Simulation summary

AlBN2(100) surface [P-4m2, no. 115], 9.8 Å thin film / HSE06 / average nearest-neighbor distance ⟨dNN⟩ 1.653 Å / film thickness (nucleus to nucleus) 8.758 Å / minimum interatomic distance 1.481 Å
Ca2ScCu9(100) surface [C2/m, no. 12], 4.1 Å thin film / r2SCAN / average nearest-neighbor distance ⟨dNN⟩ 2.518 Å / film thickness (nucleus to nucleus) 3.115 Å / minimum interatomic distance 2.373 Å